First-principles data

r2SCAN+rVV10 run on C15H18N4O2 (space group P-1) finished: C 2p electron count per atom (filled states) = 2.8, C 2p-band center vs. VBM (occupied states) = -5.01 eV, H 1s electron count per atom (filled states) = 0.6, H 1s-band center vs. VBM (occupied states) = -6.09 eV, O 2p electron count per atom (filled states) = 4.8, O 2p-band center vs. VBM (occupied states) = -4.25 eV